| Compound | Symmetry | System | Theory | Remark | Result |
|---|---|---|---|---|---|
| L12 Fe<sub>3</sub>Ga | - | Ti on the Ga site (Ti<sub>Ga</sub>), 11.1% Ti substitution | PBEsol | doubtful | electronic DOS in a window of about ±0.4 eV centered on the Fermi energy 0.768 states/eV per atom; degree of spin polarisation around E<sub>F</sub> -23.91 %; total spin moment m<sub>s</sub> of the cell 59.5 Bohr magnetons; largest single-site spin moment (m<sub>max</sub>) 2.312 Bohr magnetons |
| Pd<sub>3</sub>Ti | I4/mmm, tetragonal | (100) surface plane, d<sub>slab</sub> = 3.9 Å | HSEsol | doubtful: it includes the strain energy of another functional's geometry | surface energy 2.04 J m⁻² |
| BaCa<sub>4</sub>P<sub>2</sub>Sb<sub>2</sub>Sr | I4mm, tetragonal | - | HSE06 | - | K<sub>0</sub> 27 GPa |
| N<sub>3</sub>OZr<sub>4</sub> | Cmmm, orthorhombic | - | PBEsol | - | volume per atom 11.8 Å3/atom |
| Al<sub>3</sub>Fe<sub>8</sub> | R-3m, rhombohedral | (10-11) surface plane, d<sub>slab</sub> = 6.9 Å | PBEsol | - | magnetization M 1.63 Bohr magnetons per atom |
| Hf3Zn3N | Fd-3m | Pb substituting for Hf, 1 in 12 | HSE06 | - | electronic DOS in a window of about ±0.4 eV centered on the Fermi energy 0.450 states/eV per atom |
| Cd<sub>2</sub>O<sub>5</sub>Zn<sub>3</sub> | Imm2, orthorhombic | - | LDA | - | calculated energy separation between the highest filled and lowest empty states 0.031 eV |
| Ir<sub>4</sub>NiY<sub>5</sub> | P4/mmm, tetragonal | - | SevenNet-0 (machine-learned potential) | - | volume per atom 20.2 Å3/atom |